Calculated properties

Within DD-r2SCAN, a mercury substitutional on gallium (Hg_Ga) in monoclinic gallium oxide (Ga site with O coordination number 6 and average bond distance 2.00 Å, supercell moment 2 μB for charge +1, 1 μB for charge 0) (remark: such values missed their lab check) is found to have a relaxation energy in charge state +1, from the equilibrium geometry of charge state 0 of 0.86 eV, a S (q = +1, from the q = 0 geometry) of 20, a 1D effective phonon energy ħΩ, charge +1, +1/0 CCD of 35 meV, a relaxation energy in charge state 0, from the equilibrium geometry of charge state +1 of 0.90 eV, a S (q = 0, from the q = +1 geometry) of 21 and a 1D effective phonon energy ħΩ, charge 0, +1/0 CCD of 35 meV.
Within r2SCAN-D4//PBE0-D3(BJ), the gas-phase reaction Ag(OEt) → Ag(OH) + C2H4 (remark: not checked against measurements) is found to have an enthalpy of reaction at 298 K of 68.5 kJ/mol.
Within B2GP-PLYP-D3(BJ)//ωB97X-D3(BJ), gaseous Hf(NMe2)3(OEt) (name: tris(dimethylamido)(ethoxo)hafnium) (remark: not checked against measurements) is found to have an ionisation energy (vertical) of 7.67 eV and an AIE of 6.93 eV.
An O atom (in C4H10AlO4; bonded to O and C; accepting an H bond from O) of the adsorbed product of the step O-AlMe(OiPr)* + O3 → O-Al(OiPr)(CH2-OOOH)* (earlier: AlMe2(OiPr) monomer binds at O-H and loses Me as CH4) on (101)-oriented α-cristobalite SiO2 with a single-silanol surface concentration of 4.9 × 10¹⁴ cm⁻² (0.61 nm⁻² coverage) was studied in r2SCAN ΔSCF on r2SCAN+rVV10 geometries (remark: not checked against measurements; the product may have lower forms), where its O 1s core-level shift with respect to O bound to another O in gaseous O3 equals -1.75 eV, its initial-state part of the O 1s XPS chemical shift relative to oxygen bonded to one neighboring oxygen in O3 vapor equals -0.21 eV and its final-state relaxation contribution to the O 1s chemical shift referenced to O bonded to O in the free O3 molecule equals -1.54 eV.
Within r2SCAN+rVV10 on rev-vdW-DF2 geometries, an ordered monolayer of the phosphonic acid C12H24F3O3P (R-PO(OH)2 → RPO3H* + ½ H2, R = 12,12,12-trifluorododecyl) on clean molybdenum (110) surface (molecular coverage 4.77 nm⁻², 1 per periodic cell) (remark: this kind of calculation missed its lab check; such changes were mostly too negative) is found to have a ΔΦ of -1.27 eV.
gaseous InMe(OSiMe3) (name: methyl(trimethylsiloxo)indium) was studied in ωB97X-D3(BJ), where its q_Hirshfeld(In) equals 0.48 e, its Hirshfeld (stockholder) charge of the coordinated methyl group equals -0.12 e, its Hirshfeld charge on the trimethylsiloxo ligand equals -0.36 e, its Hirshfeld atomic spin population of indium equals 0.64, its Hirshfeld-partitioned spin population of the methyl fragment equals 0.25 and its Hirshfeld spin population on the trimethylsiloxo ligand equals 0.11.
Within transition-state theory on rev-vdW-DF2//r2SCAN+rVV10, WOCl4 adsorbed on amorphous Al2O3 surface bearing 7.2 OH groups per nm² (1.11 nm² surface unit cell) (remark: not checked against measurements; includes a surface proton's move; one patch of a glass that a learned potential made; the slab has a lower form) is found to have an Arrhenius activation energy Ea,des for desorption of the intact molecule, T = 250 °C of 1.31 eV, a log10 of the first-order rate constant for molecular desorption in s⁻¹ at 150 °C of 2.4, a log10 of the first-order rate constant for molecular desorption in s⁻¹ at 250 °C of 5.4, a log10 of the first-order rate constant for molecular desorption in s⁻¹ at 350 °C of 7.4 and a log10 of the first-order rate constant for molecular desorption in s⁻¹ at 450 °C of 8.9.
Within r2SCAN+rVV10, the ligand transfer O* + NbF5 → O-NbF4* + F*, which hands F to a top Ti atom (originally bonded to 5 O) on clean TiO2(110) (rutile) (surface unit cell of 1.15 nm²) (remark: sensitive to the slab's thickness) is found to have a ZPVE correction to the activation barrier from the adsorbed state of -0.01 eV, a ΔZPE‡ (separated reactants → TS) of 0.03 eV, a ΔZPE_ads (before reaction) of 0.04 eV and a ZPE(product) − ZPE(separated reactants) of 0.04 eV.
Within RPBE at r2SCAN's lattice, Si on Hf's site next to interstitial F in monoclinic HfO2 [P21/c] (charge -1, C1 symmetry, local vibrational mode: the 2nd highest of 4, mainly a stretch of O-Si) (remark: its lab check passed, but had no case like this) is found to have a vibrational frequency in the harmonic approximation of 1019 1/cm.
Within ωB97M-V//r2SCAN+rVV10 with a CCSD(T) cluster correction, the reaction SiH4(g) + H* → SiH3* + H2(g) (exchange with a surface group; the molecule's Si atom gives one of its own H atoms to the leaving group, and takes the surface's) at a surface Si atom on H-terminated Si(001)-(2×1) (surface cell area 2.36 nm²) (remark: not checked against measurements) is found to have a pre-reaction adsorption energy, negative when bound of -0.26 eV, an overall reaction energy, from separated reactants to separated products of -0.14 eV, an E(adsorbed products) − E(separated reactants), before desorption of -0.18 eV and an E_des (product) of 0.04 eV.
The reaction O-H* + Ru(EtCp)2 → O-Ru(EtCp)* + EtCpH (Ru(EtCp)2 = bis(ethylcyclopentadienyl)ruthenium) at a full inhibitor layer of bis(dimethylamino)dimethylsilane (bound by SiMe2(NMe2)2 + H* → SiC4H12N* + C2H7N; 2.0 per nm²), less one molecule per cell, on β-Si3N4(0001) with 6.0 OH/nm² and 6.0 NH/nm² (1.50 nm² surface unit cell, gas-phase pressure of 10 Pa) was studied in transition-state theory on optB88-vdW//r2SCAN+rVV10 (remark: not checked against measurements; from a constrained structure, not a true saddle; the slab has a lower form; with estimated vibrations), where its log10 of the site-normalized net reaction rate in s⁻¹ at 150 °C, with competing channels neglected equals -13.2, its log10 of the site-normalized net reaction rate in s⁻¹ at 250 °C, with competing channels neglected equals -8.4 and its log10 of the site-normalized net reaction rate in s⁻¹ at 350 °C, with competing channels neglected equals -6.3.
Within LAK on r2SCAN geometries, an O atom (neighbours Ga at 1.85 Å (which has 5 O), Zn at 2.06 Å (5 O), In at 2.11 Å (4 O), In at 2.20 Å (6 O); 3.52 Å from the defect) at an O vacancy holding one H (charge 0; as H on metal; the missing O was bonded to 3 In; nearest metals In at 2.0 Å, In at 2.1 Å, In at 2.1 Å, Ga at 3.5 Å and In at 3.8 Å) in amorphous oxide with a metal composition of In:Ga:Zn = 3:1:1 (remark: a learned potential made the glass; it may ionize in a larger cell; this form is never the stable one in HSE06) is found to have a s contribution to the local spin moment in the PAW sphere of 0.011 electrons and a p-orbital spin population in the atom's PAW sphere of 0.084 electrons.
Within DFT (LDA), the tetragonal (P42/nmc) phase of ZrO2 doped with Y on 6.25% of cation sites, with 1.56% of the O sites vacant for charge compensation (epitaxially strained to the (001) plane of the polar phase at +1% biaxial strain, in its own lowest-energy orientation, single Zr30Y2O63 SQS) (remark: the same calculation in r2SCAN+rVV10 missed its lab check) is found to have an energy relative to the polar orthorhombic Pca2_1 film of 8.8 meV per formula unit.
the gas-phase reaction HfCpEt3 → HfCpHEt2 + C2H4 was studied in PBE0-D3(BJ)//ωB97M-V (remark: not checked against measurements; the saddle lies below the separated products), where its enthalpy of activation, ΔH‡, at T = 298 K for one step equals 115.3 kJ/mol.
Within PBEsol on HSE06 geometries, interstitial Co in 4H-SiC [P63mc] (4H polytype, charge +1, spin 1, about C3v symmetry, nucleus: Si with 4 C at 1.81 to 1.98 Å and 1 Co at 2.12 Å, 2.12 Å from the atom with the most spin, mean of 3 alike) (remark: the isotropic part lacks core polarization) is found to have a Fermi-contact hyperfine coupling a for silicon-29 of 4.79 MHz and an axial spin-dipolar term b of the ²⁹Si A-tensor (A∥ = a_iso + 2b) of 1.01 MHz.
Within PBEsol + Boltzmann transport with a constant mean free path, YCu2Si2 [I4/mmm] (r2SCAN structure) (remark: the same calculation in r2SCAN missed its lab check) is found to have an ordinary RH at 295 K (H ∥ a, low-field limit, negative if electron-like) of 3.41 ×10⁻¹⁰ m³/C, an initial slope dρ_H/dB of the ordinary Hall resistivity at 295 K for B ∥ c (negative if electron-like) of 2.49 ×10⁻¹⁰ m³/C and a directional mean of the ordinary Hall coefficient for ωcτ ≪ 1 at 295 K (RH < 0 for electrons) of 3.10 ×10⁻¹⁰ m³/C.
Rh on Si's site in GeSi3 [P-4m2] (an ordered alloy, on the 1c site with 4 Si neighbours at a mean 2.36 Å) was studied in G0W0@r2SCAN + r2SCAN relaxation energies (remark: less sure for a partly filled d or f shell; not converged with the cell's size; not checked against measurements), where its E(+/0) - E_VBM equals 0.51 eV and its E(0/−) - E_VBM equals 0.81 eV.
The (221) surface plane of CoSi2 (cobalt disilicide) [Fm-3m, No. 225] (outer planes as cut: Si2/Co/Si2/Co at depths of 0.0/0.4/0.9/1.3 Å) was studied in r2SCAN+rVV10//rev-vdW-DF2 (remark: not checked against measurements), where its surface energy (at mid-range chemical potentials) equals 2.22 J/m^2.
wurtzite GaN with Mg on 8.33% of the cation sites and Ge on 8.33% of the cation sites (stress-free, one quasi-random Ga40Mg4Ge4N48 cell) was studied in hybrid DFT (HSE06) (remark: this method missed its lab check), where its calculated band gap Eg (counting any defect levels) equals 2.86 eV.
An O atom (neighbours Ga at 1.82 Å (which has 3 O), In at 2.08 Å (5 O), In at 2.19 Å (6 O); 2.92 Å from the defect) at an O vacancy (charge +1; the missing O was bonded to 1 In, 1 Ga and 1 Zn; nearest metals Ga at 1.6 Å, Zn at 1.7 Å, In at 2.3 Å, Zn at 3.4 Å and In at 3.5 Å) in amorphous oxide with a metal composition of In:Ga:Zn = 5:1:3 was studied in DFT (r2SCAN) (remark: a learned potential made the glass; it may ionize in a larger cell; this form is never the stable one in HSE06), where its s contribution to the local spin moment in the PAW sphere equals 0.006 electrons and its p-orbital spin population in the atom's PAW sphere equals 0.059 electrons.
Within rev-vdW-DF2, the reaction SiICH3* → SiCH3* + I* on Si-terminated Mo3Si(110) (remark: not checked against measurements) is found to have a reaction energy at infinite separation of the adsorbed species of -0.16 eV.
The mean line of the regular Si atoms inside the amorphous SiO2 in a stack of a-SiO2 on a-InGaZnO4 (model 2) was studied in HSE06 ΔSCF (remark: one small model of the interface), where its Si 2p photoelectron binding energy Eb (from the a-InGaZnO4 valence-band top, scale anchored to one experimental line) equals 100.71 eV.
Within B3LYP-D4/C-PCM, aqueous Si–N hydrolysis of the Si(NHSiH3)(NH2)2-NHSiH3 cluster model of SiN_x with water as the attacking species (+3 explicit H2O, pure H2O, associative) (remark: this method missed its lab check; ωB97M-V's Si-N barriers are far below those from measured etch rates) is found to have a Gibbs free energy at 25 °C of the upper point relative to the lower point (points taken from the ωB97M-V barrier) of 77.1 kJ/mol.
Within transition-state theory on ωB97M-V//PBE0-D3(BJ), the gas-phase reaction SbH2(NHtBu) → SbH2(NH2) + Me2C=CH2 (remark: not checked against measurements) is found to have a common logarithm of the unimolecular rate coefficient in the high-pressure limit (s⁻¹), 200 °C of -17.6, a common logarithm of the unimolecular rate coefficient in the high-pressure limit (s⁻¹), 300 °C of -12.2 and a common logarithm of the unimolecular rate coefficient in the high-pressure limit (s⁻¹), 400 °C of -8.3.
The reaction Si-F + H2 → Si-H + HF of one molecule with one Si-F bond in fluorosilicate glass (SiOF) with 7% F (modelled as Si36F8O68) (at one 1.58 Å bond picked as typical, with the attacked Si bonded to F at 1.58, O at 1.61, O at 1.61 and O at 1.61 Å, and the leaving F to 1 Si) was studied in transition-state theory on r2SCAN+rVV10 (remark: not checked against measurements; the glass is a bond-switching model; no tunnelling or back reaction), where its log10 prefactor (s⁻¹, incl. ZPE term, 25 °C) equals 9.9, its intrinsic rate constant at 400 °C with the molecule in place at the bond (log10 of the value in s⁻¹) equals -10.3, its log10 of the reaction rate per bond in s⁻¹ at 400 °C, in equilibrium with the gas at 1 bar equals -12.9, its log10 prefactor (s⁻¹, incl. ZPE term, 400 °C) equals 9.9, its intrinsic rate constant at 900 °C with the molecule in place at the bond (log10 of the value in s⁻¹) equals -1.8 and its log10 of the reaction rate per bond in s⁻¹ at 900 °C, in equilibrium with the gas at 1 bar equals -4.4.
Within HSE06 on r2SCAN geometries, an O atom (bonded to 2 In and 1 Zn; 3.55 Å from the defect) at interstitial H (charge -1; as H on metal; nearest metals In at 1.9 Å, In at 2.0 Å, Ga at 2.8 Å, In at 3.0 Å and In at 3.1 Å) in amorphous In-Ga-Zn oxide (In:Ga:Zn = 4:1:1) (remark: such values missed their lab check; a learned potential made the glass; usually not the lowest form at this charge; the sign means little, as η is near 1) is found to have a C_Q (e²qQ/h) of ¹⁷O of 4.38 MHz.
the gas-phase dissociative electron attachment e⁻ + SnFI2 → SnFI + I⁻ was studied in PBE0-D3(BJ)//ωB97X-D3(BJ) (remark: not checked against measurements), where its thermodynamic threshold energy at 0 K equals -2.01 eV.
the reaction Rh(acac)3* → Rh(CH3C(O)CHC(CH2)O)(acac)2* + H* on Rh(111) precovered with 23.5 B per nm² (1.57 nm² cell, acac: acetylacetonate) was studied in rev-vdW-DF2 (remark: this method missed its lab check on clean surfaces' barriers; the surface itself rearranges; the layer has a lower arrangement that the search missed; the search may have missed a lower arrangement of the layer), where its barrier height from the adsorbed reactant to the transition state equals 0.92 eV.
Within transition-state theory on ωB97M-V//PBE0-D3(BJ), the gas-phase reaction Si(nPr)Cl3 + H2O → SiCl3(OH) + C3H8 (remark: not checked against measurements; the barrier from the reactants' complex may be much higher) is found to have a log10 of the reaction frequency per molecule (s⁻¹) in 100 Pa of co-reactant at 200 °C of -18.9, a log10 of the reaction frequency per molecule (s⁻¹) in 100 Pa of co-reactant at 300 °C of -15.2 and a log10 of the reaction frequency per molecule (s⁻¹) in 100 Pa of co-reactant at 400 °C of -12.6.
Within binary-encounter-Bethe (BEB) theory on Hartree-Fock orbitals with an ωB97M-V threshold, gaseous V(NMe2)2 (name: bis(dimethylamido)vanadium) (remark: not checked against measurements; Hartree-Fock's electronic state may differ from DFT's) is found to have a rate coefficient for ionization by electron impact (Maxwell–Boltzmann distribution, k_BT_e = 2 eV) of 1.1e-15 m³/s, a rate coefficient for ionization by electron impact (Maxwell–Boltzmann distribution, k_BT_e = 3 eV) of 5.9e-15 m³/s, a rate coefficient for ionization by electron impact (Maxwell–Boltzmann distribution, k_BT_e = 5 eV) of 3e-14 m³/s and a rate coefficient for ionization by electron impact (Maxwell–Boltzmann distribution, k_BT_e = 10 eV) of 1.4e-13 m³/s.
the conversion of adsorbed ScBr3 and adsorbed AlH2 into adsorbed AlH2Br and adsorbed ScBr2 on Al/Sc-terminated Al3Sc(111) was studied in rev-vdW-DF2 (remark: this method puts whole depositions too far uphill), where its reaction energy at infinite separation of the adsorbed species equals 1.09 eV.
Within scalar-relativistic r2SCAN, an isolated neutral H–Ti atom pair (lowest-energy spin-unrestricted solution found) is found to have a spin-squared expectation value ⟨S²⟩ at 0.25 Å of 3.76, a spin-squared expectation value ⟨S²⟩ at 0.3 Å of 3.76, a spin-squared expectation value ⟨S²⟩ at 0.35 Å of 3.76, a spin-squared expectation value ⟨S²⟩ at 0.4 Å of 3.76, a spin-squared expectation value ⟨S²⟩ at 0.45 Å of 3.76 and a spin-squared expectation value ⟨S²⟩ at 0.5 Å of 3.76.